Formula & Symmetry & Functional & Bulk-to-shear modulus ratio & Speed of longitudinal sound waves [km s⁻¹] & Transverse elastic wave velocity vt [km s⁻¹] & Mean sound velocity vm [km s⁻¹] & ΘD [K] & κ_min [W/(m·K)] \\
\hline
Gd2MoO6 & C2/c, monoclinic & r2SCAN & 2.18 & 5.21 & 2.78 & 3.10 & 391 & 1.1 \\
CaLaO6SbSr & P-1, triclinic & r2SCAN & 2.25 & 6.15 & 3.25 & 3.63 & 443 & 1.2 \\
Cs2F6Tc & P-3m1, trigonal & r2SCAN & 2.09 & 2.99 & 1.61 & 1.80 & 202 & 0.49 \\
MgMoO6Sc2 & P1, triclinic & r2SCAN+U & 2.20 & 7.92 & 4.21 & 4.71 & 624 & 1.8 \\